Relaxed structures from a DFT study of P substituting for Ti at the coincidence interface of C54 TiSi2(001) with bcc Ta(110)

They can include metastable forms and reference structures, such as a clean host or a free molecule. Learned potentials proposed many of the starting structures, and made any amorphous part.

A periodic cell (PSi72Ta60Ti35), relaxed in r2SCAN with the first 33 atoms held:
168
Lattice="7.1153 4.1324 0 -7.2 12.3972 0 -0.6965 -0.1469 22.2986" pbc="T T T"
Ta 2.035 4.507 18.835
Ta 0.564 1.54 19.219
Ta -2.115 6.433 19.221
Ta 0.659 7.025 19.24
Ta 3.507 7.469 19.218
Ta -0.79 9.544 19.167
Ta -2.353 11.867 19.162
Ta -3.794 14.383 19.241
Ta -1.022 14.981 19.207
Ta -0.773 4.052 19.287
Ta 4.842 4.965 19.277
Ta -3.633 8.828 19.296
Ta 0.491 12.584 19.294
Ta 2.095 10.055 19.424
Ta -5.242 11.346 19.424
Si 4.44 3.232 21.324
Si -0.367 5.791 21.334
Si -2.848 10.268 21.32
Si -0.292 11.151 21.319
Si 2.057 1.671 21.457
Si -0.278 2.968 21.527
Ti 2.036 4.512 21.451
Si 4.355 6.055 21.519
Si -3.042 7.256 21.472
Si 2.013 7.353 21.452
Si -0.079 14.169 21.454
Ti -0.282 0.277 21.595
Ti -2.762 4.611 21.595
Ti -0.439 8.493 21.567
Ti -2.695 12.928 21.564
Ti -5.122 8.642 21.68
Si 1.973 9.988 21.915
Si -5.097 11.433 21.916
Si 3.968 3.983 1.309
Si 1.479 5.308 1.299
Ti -0.868 6.691 1.334
Ti -0.882 15.003 1.321
Ti 1.562 2.561 1.408
Si -0.785 3.949 1.387
Si 6.225 5.342 1.376
Ti 3.878 6.734 1.392
Si 1.525 8.103 1.376
Si -0.94 9.432 1.37
Si -0.81 12.265 1.363
Si -3.282 13.597 1.384
Si -3.212 8.112 1.488
Si 3.892 9.447 1.521
Ti -3.171 10.833 1.537
Ti 1.417 10.87 1.522
Si -5.638 12.253 1.528
Si 1.455 13.587 1.477
Ti 3.908 2.598 3.53
Si 1.556 3.991 3.524
Si 6.333 3.964 3.518
Si -0.907 5.311 3.543
Si 3.841 5.304 3.491
Ti 1.505 6.695 3.495
Si -0.84 8.1 3.516
Ti -0.883 10.854 3.535
Si -0.919 13.599 3.502
Si 1.503 1.208 3.608
Ti -0.854 2.573 3.554
Ti -3.246 6.71 3.616
Si 3.915 8.089 3.584
Si -3.277 9.438 3.64
Si 1.465 9.419 3.567
Ti -5.62 10.841 3.615
Si -3.234 12.274 3.597
Si 1.531 12.252 3.615
Ti 5.071 4.646 5.624
Si 2.712 6.043 5.643
Si 0.291 7.387 5.64
Si -2.077 14.222 5.636
Si 0.355 1.898 5.723
Si 2.665 3.246 5.671
Ti 0.317 4.635 5.706
Si -2.002 6.015 5.747
Si -4.468 7.418 5.731
Si 5.017 7.383 5.707
Ti -2.026 8.76 5.739
Ti 2.681 8.777 5.704
Si 0.337 10.189 5.663
Si -2.124 11.5 5.722
Ti -4.482 12.87 5.741
Ti 0.289 12.923 5.699
Si 0.224 15.636 5.708
Si -4.373 10.153 5.757
Si 5.143 3.194 7.642
Si 0.245 6.105 7.747
Si 2.738 1.912 7.839
Ti 2.532 4.672 7.799
Si 5.057 6.01 7.778
Si 2.584 7.327 7.824
Ti 0.326 8.857 7.79
Si 2.729 10.191 7.808
Si 0.31 11.541 7.84
Si 0.345 14.284 7.83
Ti 0.361 0.476 7.885
Si 0.201 3.239 7.915
Si -2.113 7.322 7.933
Si -1.979 10.235 7.867
Si -4.42 11.432 7.941
Ti -2.049 12.908 7.94
Ti -2.156 4.601 7.961
Ti -4.362 8.77 7.953
Si 4.029 3.951 9.553
Si 2.918 8.768 9.842
Ti 0.898 7.111 9.916
Ti -0.978 15.055 9.878
Ti 1.439 2.312 9.954
Ti 3.86 6.499 9.956
Ti 1.549 10.793 9.961
Si -0.065 12.724 10.012
Si 6.108 5.231 10.116
Si -1.503 6.115 10.112
P -4.33 10.203 10.09
Si -5.8 12.089 10.135
Si -3.305 13.916 10.129
Si -0.912 3.762 10.18
Si -3.216 8.057 10.184
Si -0.619 9.348 10.229
Si -2.297 11.722 10.245
Si 1.921 4.761 10.478
Ta 4.175 3.621 12.083
Ta -5.904 9.893 12.057
Ta -2.874 4.893 12.176
Ta -0.06 5.481 12.244
Ta -1.461 7.859 12.186
Ta 1.369 8.625 12.188
Ta -2.96 10.275 12.22
Ta -0.161 11.054 12.183
Ta -1.615 13.488 12.233
Ta -1.464 2.444 12.33
Ta -7.243 12.377 12.322
Ta -4.419 12.925 12.262
Ta -4.395 7.366 12.393
Ta 1.375 3.072 12.493
Ta 2.758 6.158 12.462
Ta -2.285 11.918 14.548
Ta -0.78 3.987 14.62
Ta 2.081 4.522 14.632
Ta 4.904 5.054 14.581
Ta -2.213 6.443 14.575
Ta 0.626 7.049 14.569
Ta 3.526 7.628 14.622
Ta -3.698 8.91 14.604
Ta -0.835 9.473 14.571
Ta 2.001 10.03 14.608
Ta -5.148 11.341 14.575
Ta 0.572 12.499 14.563
Ta -3.707 14.399 14.554
Ta -0.879 14.952 14.578
Ta 0.626 1.423 14.662
Ta -1.502 2.438 16.927
Ta 1.313 2.925 16.865
Ta 4.195 3.508 16.868
Ta -2.917 4.951 16.909
Ta -0.099 5.512 16.881
Ta 2.806 6.094 16.858
Ta -4.404 7.403 16.944
Ta -1.512 7.955 16.876
Ta 1.339 8.576 16.916
Ta -5.846 9.866 16.938
Ta -3.015 10.398 16.882
Ta -0.129 11.006 16.894
Ta -7.301 12.326 16.902
Ta -4.455 12.832 16.913
Ta -1.601 13.441 16.853

A periodic cell (PSi72Ta60Ti35), relaxed in r2SCAN with the first 33 atoms held:
168
Lattice="7.1153 4.1324 0 -7.2 12.3972 0 -0.6965 -0.1469 22.2986" pbc="T T T"
Ta 2.035 4.507 18.835
Ta 0.564 1.54 19.219
Ta -2.115 6.433 19.221
Ta 0.659 7.025 19.24
Ta 3.507 7.469 19.218
Ta -0.79 9.544 19.167
Ta -2.353 11.867 19.162
Ta -3.794 14.383 19.241
Ta -1.022 14.981 19.207
Ta -0.773 4.052 19.287
Ta 4.842 4.965 19.277
Ta -3.633 8.828 19.296
Ta 0.491 12.584 19.294
Ta 2.095 10.055 19.424
Ta -5.242 11.346 19.424
Si 4.44 3.232 21.324
Si -0.367 5.791 21.334
Si -2.848 10.268 21.32
Si -0.292 11.151 21.319
Si 2.057 1.671 21.457
Si -0.278 2.968 21.527
Ti 2.036 4.512 21.451
Si 4.355 6.055 21.519
Si -3.042 7.256 21.472
Si 2.013 7.353 21.452
Si -0.079 14.169 21.454
Ti -0.282 0.277 21.595
Ti -2.762 4.611 21.595
Ti -0.439 8.493 21.567
Ti -2.695 12.928 21.564
Ti -5.122 8.642 21.68
Si 1.973 9.988 21.915
Si -5.097 11.433 21.916
Si 3.972 3.975 1.294
Si 1.481 5.308 1.3
Ti -0.869 6.69 1.337
Ti -0.881 14.99 1.311
Ti 1.568 2.554 1.392
Si -0.783 3.945 1.378
Si 6.234 5.345 1.363
Ti 3.883 6.729 1.387
Si 1.53 8.095 1.379
Si -0.939 9.422 1.383
Si -0.81 12.244 1.363
Si -3.277 13.579 1.38
Si -3.209 8.102 1.488
Si 3.894 9.436 1.517
Ti -3.171 10.814 1.535
Ti 1.42 10.851 1.527
Si -5.646 12.243 1.517
Si 1.456 13.57 1.47
Ti -0.842 2.568 3.536
Ti 3.922 2.587 3.505
Si 1.568 3.979 3.498
Si 6.327 3.964 3.485
Si -0.891 5.304 3.529
Si 3.853 5.299 3.478
Ti 1.504 6.69 3.507
Si -0.901 13.589 3.489
Si 1.517 1.209 3.58
Ti -3.23 6.691 3.607
Si -0.825 8.091 3.551
Si 3.924 8.072 3.58
Si -3.255 9.421 3.646
Si 1.468 9.399 3.584
Ti -5.601 10.832 3.594
Ti -0.859 10.833 3.561
Si -3.211 12.249 3.584
Si 1.55 12.234 3.6
Si 2.68 3.225 5.643
Ti 5.084 4.641 5.608
Si 2.732 6.014 5.613
Si -6.876 11.562 5.627
Si -2.06 14.238 5.613
Si 0.378 1.904 5.701
Ti 0.346 4.61 5.657
Si -1.977 5.971 5.727
Si 0.282 7.344 5.708
Si -4.471 7.37 5.687
Si 5.034 7.366 5.695
Ti 2.7 8.747 5.709
Si 0.359 10.113 5.739
Si -4.403 10.158 5.726
Si -2.098 11.479 5.72
Ti -4.458 12.889 5.686
Ti 0.292 12.882 5.661
Ti -2.049 8.712 5.795
Si 5.127 3.21 7.65
Si 0.272 14.346 7.662
Ti 0.363 0.492 7.847
Si 2.772 1.893 7.814
Ti 2.593 4.638 7.755
Si 0.29 6.022 7.788
Si 5.103 5.993 7.776
Si 2.601 7.268 7.797
Ti -4.291 8.755 7.816
Si 2.729 10.207 7.791
Si -4.467 11.53 7.85
Si 0.323 11.517 7.823
Si 0.233 3.24 7.89
Si -1.971 7.185 7.931
Si -1.929 10.175 7.931
Ti -2.05 12.914 7.859
Ti -2.115 4.588 7.95
Ti 0.386 8.72 8.029
Si 3.985 3.857 9.574
Si -5.718 9.585 9.593
Si 2.664 8.729 9.775
Ti 1.486 2.321 9.925
Ti 3.88 6.52 9.918
Ti -3.158 11.124 9.948
Ti -0.894 14.988 9.857
Ti 1.602 11.043 9.967
Si 6.096 5.205 10.06
Si -5.665 12.058 10.136
Si -0.658 12.387 10.113
Si -3.222 13.788 10.13
Si -0.854 3.873 10.17
Si -0.775 9.718 10.242
Si 1.866 4.84 10.341
Si -2.362 6.576 10.263
P 0.002 7.446 10.302
Si -3.63 8.73 10.479
Ta 4.129 3.572 12.076
Ta -2.982 4.864 12.079
Ta -0.17 5.631 12.127
Ta -5.833 9.901 12.115
Ta -1.499 2.45 12.242
Ta 1.275 8.639 12.161
Ta -1.558 8.044 12.328
Ta -0.163 11.065 12.344
Ta -7.276 12.386 12.285
Ta -4.464 12.951 12.262
Ta -1.639 13.489 12.31
Ta 1.279 3.164 12.398
Ta 2.709 6.143 12.385
Ta -4.355 7.327 12.448
Ta -3.008 10.401 12.492
Ta 4.867 5.084 14.541
Ta 0.594 7.052 14.537
Ta 0.587 1.473 14.614
Ta -0.815 4.01 14.554
Ta 2.044 4.551 14.566
Ta -2.239 6.44 14.603
Ta 3.49 7.614 14.581
Ta -5.186 11.389 14.599
Ta 0.563 12.54 14.631
Ta -3.75 14.458 14.557
Ta -0.916 15.004 14.601
Ta -3.723 8.929 14.693
Ta -0.839 9.506 14.663
Ta 1.981 10.031 14.651
Ta -2.314 11.997 14.661
Ta 1.288 2.955 16.843
Ta 2.787 6.096 16.83
Ta -1.516 2.458 16.899
Ta 4.172 3.541 16.863
Ta -2.929 4.944 16.89
Ta -0.114 5.513 16.861
Ta -1.524 7.956 16.905
Ta 1.329 8.559 16.918
Ta -3.033 10.429 16.932
Ta -0.128 11.016 16.929
Ta -7.321 12.36 16.889
Ta -4.484 12.872 16.919
Ta -1.622 13.482 16.887
Ta -4.413 7.405 16.976
Ta -5.861 9.898 16.967

A periodic cell (PSi72Ta60Ti35), relaxed in r2SCAN with the first 33 atoms held:
168
Lattice="7.1153 4.1324 0 -7.2 12.3972 0 -0.6965 -0.1469 22.2986" pbc="T T T"
Ta 2.035 4.507 18.835
Ta 0.564 1.54 19.219
Ta -2.115 6.433 19.221
Ta 0.659 7.025 19.24
Ta 3.507 7.469 19.218
Ta -0.79 9.544 19.167
Ta -2.353 11.867 19.162
Ta -3.794 14.383 19.241
Ta -1.022 14.981 19.207
Ta -0.773 4.052 19.287
Ta 4.842 4.965 19.277
Ta -3.633 8.828 19.296
Ta 0.491 12.584 19.294
Ta 2.095 10.055 19.424
Ta -5.242 11.346 19.424
Si 4.44 3.232 21.324
Si -0.367 5.791 21.334
Si -2.848 10.268 21.32
Si -0.292 11.151 21.319
Si 2.057 1.671 21.457
Si -0.278 2.968 21.527
Ti 2.036 4.512 21.451
Si 4.355 6.055 21.519
Si -3.042 7.256 21.472
Si 2.013 7.353 21.452
Si -0.079 14.169 21.454
Ti -0.282 0.277 21.595
Ti -2.762 4.611 21.595
Ti -0.439 8.493 21.567
Ti -2.695 12.928 21.564
Ti -5.122 8.642 21.68
Si 1.973 9.988 21.915
Si -5.097 11.433 21.916
Si 3.971 3.997 1.304
Si 1.478 5.319 1.293
Ti -0.871 6.7 1.331
Si -0.807 12.272 1.347
Ti -0.881 15.014 1.31
Ti 1.566 2.571 1.395
Si -0.782 3.96 1.387
Si 6.23 5.359 1.371
Ti 3.881 6.743 1.392
Si 1.525 8.104 1.372
Si -0.939 9.44 1.357
Si -3.277 13.605 1.378
Si -3.216 8.116 1.491
Si 3.893 9.453 1.522
Ti -3.168 10.835 1.534
Ti 1.418 10.874 1.514
Si -5.641 12.262 1.521
Si 1.457 13.594 1.469
Ti 3.903 2.612 3.515
Si 1.558 4.003 3.499
Si 6.314 3.984 3.502
Si -0.919 5.325 3.532
Si 3.836 5.319 3.496
Ti 1.498 6.703 3.493
Si -0.853 8.119 3.515
Ti -0.881 10.862 3.509
Si -0.923 13.612 3.479
Si 1.498 1.231 3.584
Ti -0.862 2.591 3.554
Ti -3.238 6.714 3.617
Si 3.915 8.1 3.593
Si -3.268 9.446 3.649
Si 1.471 9.417 3.555
Ti -5.616 10.854 3.602
Si -3.228 12.279 3.578
Si 1.545 12.259 3.59
Ti 0.313 4.631 5.65
Ti 5.074 4.683 5.63
Si 2.708 6.061 5.648
Si 0.279 7.407 5.608
Si 0.343 10.191 5.623
Ti 0.295 12.929 5.647
Si -2.065 14.278 5.604
Si 0.362 1.935 5.717
Si 2.659 3.271 5.664
Si -4.478 7.404 5.711
Si 5.006 7.403 5.727
Ti 2.673 8.781 5.716
Si -4.405 10.18 5.746
Si -2.09 11.51 5.694
Si -6.87 11.587 5.653
Ti -4.467 12.929 5.684
Si -2.023 6.018 5.797
Ti -2.045 8.761 5.78
Si 0.253 6.071 7.634
Si 5.1 3.24 7.661
Si 0.324 11.483 7.74
Si 0.201 14.326 7.682
Si 2.754 1.932 7.826
Ti 2.542 4.685 7.812
Si 5.041 6.026 7.819
Ti 0.317 8.837 7.771
Si -4.416 11.589 7.802
Ti -2.053 12.937 7.837
Ti 0.336 0.534 7.866
Si 0.182 3.277 7.899
Si 2.55 7.348 7.859
Ti -4.339 8.749 7.883
Si -1.933 10.233 7.893
Si 2.62 10.224 7.851
Ti -2.206 4.641 8.027
Si -2.113 7.307 8.04
Si 3.99 3.89 9.599
Si -5.563 10.04 9.558
Ti 1.458 2.398 9.93
Ti 0.657 7.007 9.86
Si 2.609 8.904 9.854
Ti -3.2 11.117 9.943
Ti -0.891 15.04 9.872
Ti 3.801 6.579 9.98
Si -0.845 12.427 10.016
Si 6.09 5.245 10.099
Si -3.209 13.789 10.146
Si -0.922 3.856 10.207
Si -0.659 9.381 10.22
Si -5.717 12.262 10.194
Si -1.904 6.197 10.305
Si -3.13 8.589 10.302
P 1.548 12.009 10.288
Si 1.9 4.793 10.481
Ta 4.171 3.546 12.101
Ta -5.768 9.914 12.099
Ta -2.92 4.77 12.184
Ta -0.095 5.459 12.246
Ta 1.349 8.516 12.17
Ta -0.08 11.023 12.156
Ta -1.463 2.406 12.315
Ta -4.276 7.25 12.26
Ta -1.437 7.848 12.268
Ta -7.27 12.364 12.339
Ta -4.391 12.896 12.297
Ta -1.564 13.459 12.289
Ta -2.908 10.297 12.425
Ta 1.361 3.057 12.5
Ta 2.737 6.086 12.505
Ta 0.599 12.482 14.546
Ta -0.786 3.958 14.622
Ta 2.069 4.499 14.64
Ta 4.901 5.035 14.592
Ta -2.219 6.405 14.593
Ta 0.617 7.025 14.577
Ta 3.514 7.599 14.635
Ta -3.691 8.88 14.615
Ta -0.799 9.478 14.585
Ta 2.025 10.023 14.581
Ta -5.131 11.341 14.604
Ta -2.276 11.938 14.615
Ta -3.7 14.393 14.581
Ta -0.867 14.948 14.605
Ta 0.626 1.412 14.665
Ta -1.506 2.431 16.933
Ta 1.307 2.92 16.875
Ta 4.192 3.505 16.88
Ta -2.92 4.94 16.912
Ta -0.103 5.505 16.891
Ta 2.8 6.086 16.861
Ta -4.392 7.398 16.937
Ta -1.507 7.952 16.887
Ta 1.336 8.576 16.911
Ta -5.836 9.864 16.946
Ta -3.003 10.398 16.903
Ta -0.108 11.007 16.893
Ta -7.3 12.322 16.906
Ta -4.46 12.832 16.931
Ta -1.601 13.443 16.875

A periodic cell (PSi72Ta60Ti35), relaxed in r2SCAN with the first 33 atoms held:
168
Lattice="7.1153 4.1324 0 -7.2 12.3972 0 -0.6965 -0.1469 22.2986" pbc="T T T"
Ta 2.035 4.507 18.835
Ta 0.564 1.54 19.219
Ta -2.115 6.433 19.221
Ta 0.659 7.025 19.24
Ta 3.507 7.469 19.218
Ta -0.79 9.544 19.167
Ta -2.353 11.867 19.162
Ta -3.794 14.383 19.241
Ta -1.022 14.981 19.207
Ta -0.773 4.052 19.287
Ta 4.842 4.965 19.277
Ta -3.633 8.828 19.296
Ta 0.491 12.584 19.294
Ta 2.095 10.055 19.424
Ta -5.242 11.346 19.424
Si 4.44 3.232 21.324
Si -0.367 5.791 21.334
Si -2.848 10.268 21.32
Si -0.292 11.151 21.319
Si 2.057 1.671 21.457
Si -0.278 2.968 21.527
Ti 2.036 4.512 21.451
Si 4.355 6.055 21.519
Si -3.042 7.256 21.472
Si 2.013 7.353 21.452
Si -0.079 14.169 21.454
Ti -0.282 0.277 21.595
Ti -2.762 4.611 21.595
Ti -0.439 8.493 21.567
Ti -2.695 12.928 21.564
Ti -5.122 8.642 21.68
Si 1.973 9.988 21.915
Si -5.097 11.433 21.916
Si 3.968 3.969 1.293
Si 1.472 5.299 1.286
Ti -0.872 6.683 1.333
Ti -0.886 14.99 1.312
Ti 1.562 2.546 1.39
Si -0.788 3.939 1.381
Si 6.224 5.339 1.368
Ti 3.875 6.724 1.386
Si 1.527 8.093 1.372
Si -0.94 9.422 1.37
Si -0.814 12.246 1.355
Si -3.28 13.576 1.378
Si -3.219 8.093 1.494
Si 3.884 9.433 1.522
Ti -3.174 10.809 1.535
Ti 1.412 10.851 1.52
Si -5.648 12.236 1.521
Si 1.452 13.567 1.472
Ti -0.859 2.564 3.548
Ti 3.907 2.579 3.503
Si 1.562 3.972 3.481
Si 6.311 3.961 3.5
Si -0.916 5.294 3.529
Si 3.847 5.287 3.479
Ti 1.498 6.675 3.479
Si -0.853 8.089 3.526
Ti -0.869 10.838 3.537
Si -0.91 13.586 3.484
Si 1.499 1.2 3.582
Ti -3.225 6.681 3.628
Si 3.93 8.071 3.592
Si -3.261 9.419 3.649
Si 1.469 9.397 3.564
Ti -5.614 10.826 3.603
Si -3.227 12.246 3.582
Si 1.552 12.229 3.6
Si 2.65 3.198 5.629
Ti 0.321 4.561 5.629
Ti 5.054 4.633 5.632
Si 2.722 6.002 5.597
Si 0.3 7.377 5.605
Si -6.898 11.542 5.644
Si -2.081 14.213 5.604
Si 0.329 1.871 5.72
Si 4.987 7.338 5.745
Si -4.462 7.36 5.711
Ti 2.676 8.73 5.704
Si -4.403 10.154 5.737
Si 0.353 10.158 5.673
Si -2.109 11.476 5.715
Ti -4.48 12.871 5.692
Ti 0.292 12.889 5.656
Si -2.008 5.945 5.824
Ti -2.045 8.709 5.789
Si 5.113 3.155 7.637
Si 0.228 5.976 7.598
Ti 2.516 4.594 7.742
Si 0.285 14.316 7.685
Si 2.737 1.869 7.812
Si 2.552 7.226 7.778
Ti -4.277 8.743 7.825
Ti 0.356 8.802 7.798
Si 2.715 10.161 7.797
Si 0.333 11.525 7.833
Ti 0.295 0.482 7.869
Si 0.146 3.191 7.879
Si 4.84 5.938 7.909
Si -1.916 10.189 7.911
Si -4.473 11.52 7.872
Ti -2.058 12.899 7.857
Si -1.937 7.277 8.038
Ti -2.215 4.529 8.16
Si 3.974 3.845 9.551
Si -5.691 9.535 9.621
Ti 0.371 6.945 9.83
Ti 1.435 2.269 9.923
Si 2.56 8.452 9.892
Ti -0.924 14.939 9.854
Ti 1.666 10.927 9.967
Ti -3.118 11.094 9.966
Si 6.134 5.134 10.082
Si -5.681 12.014 10.139
Si -0.634 12.301 10.071
Si -3.267 13.772 10.127
Si -0.519 4.109 10.242
Si -0.638 9.473 10.21
P 4.463 7.101 10.258
Si 1.9 4.754 10.373
Si -2.195 6.471 10.385
Si -3.558 8.667 10.443
Ta 4.151 3.527 12.061
Ta -5.847 9.869 12.126
Ta -2.953 4.928 12.237
Ta 2.821 6.248 12.166
Ta 1.281 8.639 12.194
Ta -1.343 2.482 12.271
Ta -0.07 5.616 12.296
Ta -1.479 8 12.312
Ta -0.173 11.019 12.295
Ta -7.28 12.349 12.294
Ta -4.457 12.898 12.264
Ta -1.637 13.432 12.274
Ta 1.349 3.151 12.412
Ta -4.353 7.355 12.461
Ta -3.014 10.355 12.497
Ta 2.095 4.59 14.543
Ta 4.9 5.079 14.53
Ta 0.612 1.465 14.618
Ta -0.776 4.022 14.598
Ta -2.215 6.455 14.63
Ta 0.643 7.075 14.575
Ta 3.504 7.599 14.559
Ta -0.831 9.503 14.649
Ta -5.185 11.377 14.601
Ta 0.55 12.519 14.619
Ta -3.735 14.448 14.554
Ta -0.915 14.983 14.589
Ta -3.723 8.92 14.69
Ta 1.995 10.036 14.663
Ta -2.316 11.988 14.65
Ta 1.3 2.955 16.845
Ta 2.808 6.101 16.823
Ta -1.504 2.45 16.903
Ta 4.18 3.547 16.851
Ta -2.919 4.941 16.904
Ta -0.094 5.518 16.877
Ta -1.522 7.96 16.918
Ta 1.337 8.57 16.93
Ta -3.03 10.429 16.929
Ta -0.126 11.018 16.928
Ta -7.312 12.353 16.892
Ta -4.48 12.87 16.918
Ta -1.621 13.48 16.88
Ta -4.408 7.403 16.982
Ta -5.861 9.893 16.966

A periodic cell (PSi72Ta60Ti35), relaxed in r2SCAN with the first 33 atoms held:
168
Lattice="7.1153 4.1324 0 -7.2 12.3972 0 -0.6965 -0.1469 22.2986" pbc="T T T"
Ta 2.035 4.507 18.835
Ta 0.564 1.54 19.219
Ta -2.115 6.433 19.221
Ta 0.659 7.025 19.24
Ta 3.507 7.469 19.218
Ta -0.79 9.544 19.167
Ta -2.353 11.867 19.162
Ta -3.794 14.383 19.241
Ta -1.022 14.981 19.207
Ta -0.773 4.052 19.287
Ta 4.842 4.965 19.277
Ta -3.633 8.828 19.296
Ta 0.491 12.584 19.294
Ta 2.095 10.055 19.424
Ta -5.242 11.346 19.424
Si 4.44 3.232 21.324
Si -0.367 5.791 21.334
Si -2.848 10.268 21.32
Si -0.292 11.151 21.319
Si 2.057 1.671 21.457
Si -0.278 2.968 21.527
Ti 2.036 4.512 21.451
Si 4.355 6.055 21.519
Si -3.042 7.256 21.472
Si 2.013 7.353 21.452
Si -0.079 14.169 21.454
Ti -0.282 0.277 21.595
Ti -2.762 4.611 21.595
Ti -0.439 8.493 21.567
Ti -2.695 12.928 21.564
Ti -5.122 8.642 21.68
Si 1.973 9.988 21.915
Si -5.097 11.433 21.916
Si 3.971 3.984 1.296
Si 1.483 5.311 1.278
Ti -0.864 6.699 1.32
Ti -0.881 14.999 1.312
Ti 1.567 2.56 1.388
Si -0.782 3.955 1.375
Si 6.233 5.355 1.36
Ti 3.885 6.741 1.385
Si 1.53 8.107 1.363
Si -0.939 9.438 1.369
Si -0.812 12.259 1.366
Si -3.276 13.591 1.38
Si -3.21 8.111 1.494
Si 3.9 9.46 1.518
Ti -3.172 10.822 1.54
Ti 1.418 10.872 1.515
Si -5.645 12.251 1.517
Si 1.455 13.582 1.47
Ti -0.845 2.585 3.534
Ti 3.913 2.6 3.507
Si 1.577 3.997 3.477
Si 6.314 3.979 3.485
Si -0.884 5.332 3.515
Si 3.853 5.307 3.477
Ti 1.519 6.692 3.462
Si -0.817 8.098 3.516
Si 1.482 9.401 3.544
Si -0.915 13.602 3.492
Si 1.509 1.222 3.578
Ti -3.221 6.711 3.633
Si 3.939 8.094 3.568
Ti -5.611 10.844 3.596
Ti -0.857 10.839 3.554
Si 1.546 12.245 3.601
Si -3.232 12.27 3.573
Si -3.26 9.44 3.655
Si 2.664 3.257 5.644
Ti 0.341 4.623 5.621
Ti 5.075 4.666 5.614
Si 2.716 6.058 5.614
Si 0.359 7.452 5.599
Si -6.89 11.594 5.622
Si -2.071 14.284 5.624
Si 0.372 1.927 5.702
Si -2.084 3.248 5.69
Ti 2.744 8.803 5.678
Si 0.429 10.089 5.704
Si -4.411 10.191 5.731
Si -2.089 11.532 5.711
Si 2.617 11.505 5.714
Ti -4.468 12.92 5.686
Ti 0.284 12.896 5.67
Si -1.935 6.03 5.779
Ti -2.026 8.75 5.772
Si 0.217 6.023 7.612
Si 5.061 3.256 7.672
Si 0.219 14.42 7.672
Si 2.719 1.941 7.818
Ti 2.541 4.687 7.76
Si 5.025 6.016 7.786
Si 2.569 7.354 7.774
Ti -4.302 8.767 7.835
Ti 0.307 0.532 7.857
Si 0.179 3.27 7.877
Si -2.175 10.347 7.869
Si 2.837 10.262 7.858
Si -4.551 11.582 7.862
Si 0.298 11.823 7.9
Ti -2.113 12.979 7.869
Ti -2.189 4.584 7.968
Si -2.103 7.217 8.012
P -0.043 9.495 8.243
Si 3.896 3.899 9.604
Ti 0.539 7.432 9.64
Si -5.727 9.629 9.612
Ti 1.417 2.376 9.925
Ti 3.776 6.572 9.921
Si 2.836 8.883 9.909
Ti -0.938 15.019 9.872
Ti 1.447 10.998 9.965
Ti -3.263 11.141 9.98
Si 6.026 5.218 10.085
Si -5.722 12.098 10.143
Si -0.75 12.4 10.129
Si -0.946 3.815 10.184
Si -1.745 6.169 10.221
Si -3.27 13.816 10.151
Si 1.758 4.903 10.339
Si -3.631 8.629 10.427
Si -0.898 9.614 10.441
Ta 4.143 3.585 12.101
Ta -5.838 9.884 12.119
Ta -2.905 4.857 12.206
Ta -0.104 5.54 12.224
Ta 1.301 8.629 12.164
Ta -1.505 2.431 12.297
Ta -1.506 7.869 12.255
Ta -7.292 12.374 12.299
Ta -4.466 12.912 12.272
Ta -1.662 13.489 12.315
Ta 1.316 3.134 12.428
Ta 2.699 6.148 12.4
Ta -4.381 7.285 12.427
Ta -0.178 11.068 12.372
Ta -2.987 10.307 12.453
Ta 0.597 1.442 14.632
Ta -0.807 3.979 14.605
Ta 2.052 4.531 14.587
Ta 4.876 5.062 14.572
Ta -2.227 6.424 14.604
Ta 0.607 7.047 14.566
Ta 3.495 7.601 14.613
Ta -5.177 11.36 14.597
Ta -2.318 11.961 14.648
Ta 0.564 12.521 14.633
Ta -3.743 14.429 14.565
Ta -0.913 14.984 14.609
Ta -3.722 8.9 14.671
Ta -0.848 9.473 14.651
Ta 1.982 10.015 14.655
Ta 2.791 6.089 16.844
Ta -1.513 2.442 16.92
Ta 1.294 2.936 16.854
Ta 4.176 3.525 16.871
Ta -2.927 4.939 16.91
Ta -0.108 5.502 16.88
Ta -1.521 7.947 16.9
Ta 1.331 8.565 16.926
Ta -3.032 10.411 16.921
Ta -0.134 11.01 16.931
Ta -7.316 12.343 16.899
Ta -4.477 12.854 16.92
Ta -1.621 13.465 16.888
Ta -4.411 7.399 16.975
Ta -5.86 9.886 16.964
